ωB97M-V//r2SCAN+rVV10 predicts that the reaction Sn* + 4 F* + 3 HCl(g) → Sn vacancy + SnFCl3(g) + 3 HF(g) at a top Sn atom (originally bonded to 6 F) on SnF4 (001) (A = 1.65 nm² per surface cell) (remark: r2SCAN+rVV10 missed its lab check on which materials etch) has an overall reaction energy per atom removed of 3.08 eV. HSE06-D3(BJ)//r2SCAN+rVV10 predicts that the etch reaction SnO2(s) + 4 Hacac(g) → Sn(acac)4(g) + 2 H2O(g) of bulk crystalline SnO2 (P42/mnm) (remark: only r2SCAN+rVV10 has a lab check's verdict) has an overall reaction energy per atom removed of 1.51 eV. r2SCAN+rVV10 predicts that the etch reaction InF3(s) + 3 Hacac(g) → In(acac)3(g) + 3 HF(g) of bulk crystalline InF3 (R-3c) has an overall reaction energy per atom removed of 1.98 eV. ωB97M-V//r2SCAN+rVV10 predicts that the reaction Zr* + 4 F* + 3 SiH4(g) → Zr vacancy + ZrH3F(g) + 3 SiH3F(g) at a top Zr atom (originally bonded to already come out onto the surface, 6.4 Å from its site, and has 6 F) on fluorinated m-ZrO2(-111), F areal density 18.0 × 10¹⁴ cm⁻² (rebuilt surface geometry, in-plane cell area 1.33 nm²) (remark: r2SCAN+rVV10 missed its lab check on which materials etch; the surface has many rebuilt forms, and lower ones may exist; the surface is metastable, as it has a lower form) has an overall reaction energy per atom removed of 5.94 eV. rev-vdW-DF2//r2SCAN+rVV10 gives the etch reaction HfF4(s) + 4 Hhfac(g) → Hf(hfac)4(g) + 4 HF(g) of bulk crystalline HfF4 (C2/c) (remark: only r2SCAN+rVV10 has a lab check's verdict) an overall reaction energy per atom removed of 1.68 eV. r2SCAN+rVV10 gives the reaction Li* + F* + SiCl4(g) → Li vacancy + LiCl(g) + SiFCl3(g) at a top Li atom (originally bonded to 5 F) on LiF (100) (A = 1.18 nm² per surface cell) (remark: this method missed its lab check on which materials etch) an overall reaction energy per atom removed of 3.25 eV. r2SCAN+rVV10 gives the etch reaction ZnF2(s) + 2 CO(g) → ZnF2(CO)2(g) of bulk crystalline ZnF2 (P42/mnm) an overall reaction energy per atom removed of 2.27 eV. ωB97M-V//r2SCAN+rVV10 gives the reaction Sc* + 3 F* + 3 HCOOH(g) → Sc vacancy + Sc(HCOO)3(g) + 3 HF(g) at a top Sc atom (originally bonded to 5 F) on fivefold-coordinated site on ScF3(100) (A = 1.62 nm² per surface cell) (remark: r2SCAN+rVV10 missed its lab check on which materials etch; the vacancy's form may be peculiar to r2SCAN+rVV10) an overall reaction energy per atom removed of 5.03 eV. ωB97M-V//r2SCAN+rVV10 predicts that the reaction Zr* + 4 F* + HI(g) → Zr vacancy + ZrF3I(g) + HF(g) at a top Zr atom (originally bonded to 6 F) on (-111) crystal plane of beta-phase ZrF4, as a surface (A = 1.80 nm² per surface cell) (remark: r2SCAN+rVV10 missed its lab check on which materials etch) has an overall reaction energy per atom removed of 3.09 eV. RPBE//r2SCAN+rVV10 predicts that the reaction Hf* + 4 F* + 3 SiI4(g) → Hf vacancy + HfFI3(g) + 3 SiFI3(g) at a top Hf atom (originally bonded to 5 F and 1 O) on a-HfO2 with 6.7 F/nm² (A = 1.19 nm² per surface cell) (remark: r2SCAN+rVV10 missed its lab check on which materials etch; one patch of a glass that a learned potential made; the surface is metastable, as it has a lower form) has an overall reaction energy per atom removed of 1.17 eV. r2SCAN+rVV10 predicts that the reaction La* + 3 F* + 2 HCl(g) → La vacancy + LaFCl2(g) + 2 HF(g) at a top La atom (originally bonded to 9 F) on LaF3(0001) (1.33 nm² cell) (remark: this method missed its lab check on which materials etch) has an overall reaction energy per atom removed of 6.36 eV. r2SCAN+rVV10 gives the reaction Y* + 3 F* + 3 Al(CH3)3(g) → Y vacancy + Y(CH3)3(g) + 3 AlF(CH3)2(g) at a top Y atom (originally bonded to 8 F) on YF3(010) (1.66 nm² cell) (remark: this method missed its lab check on which materials etch) an overall reaction energy per atom removed of 8.35 eV. RPBE//r2SCAN+rVV10 gives the reaction Al* + 3 F* + Al(CH3)3(g) → Al vacancy + AlF2(CH3)(g) + AlF(CH3)2(g) at a top Al atom (originally bonded to 2 O and 2 F) on a-Al2O3 with 7.2 F/nm² (A = 1.11 nm² per surface cell) (remark: r2SCAN+rVV10 missed its lab check on which materials etch; one patch of a glass that a learned potential made; the surface is metastable, as it has a lower form) an overall reaction energy per atom removed of 1.32 eV. HSE06-D3(BJ)//r2SCAN+rVV10 gives the reaction In* + 3 HCl(g) + 2 NMe3(g) → In vacancy holding 3 H + InCl3(NMe3)2(g) at a top In atom (originally bonded to 5 O) on bare bixbyite In2O3(111) (1.78 nm² cell) (remark: not checked against measurements) an overall reaction energy per atom removed of -3.99 eV. rev-vdW-DF2//r2SCAN+rVV10 gives the reaction Al* + 3 F* + 2 SiH4(g) → AlH2F(g) + 2 SiH3F(g) at the added Al atom (originally bonded to 5 F) on AlF3/α-AlF3(01-12) with one AlF3 unit added (A = 1.92 nm² per surface cell) (remark: r2SCAN+rVV10 missed its lab check on which materials etch) an overall reaction energy per atom removed of 3.94 eV. r2SCAN+rVV10 predicts that the reaction Ga* + 3 F* + 2 Hdmae(g) → Ga vacancy + GaF(dmae)2(g) + 2 HF(g) (dmae = 2-dimethylaminoethoxide) at a top Ga atom (originally bonded to 3 F and 2 O) on fluorinated β-Ga2O3(010), θ(F) = 11.6 nm⁻² (A = 1.37 nm² per surface cell) (remark: this method missed its lab check on which materials etch; the surface is metastable, as it has a lower form) has an overall reaction energy per atom removed of 3.52 eV.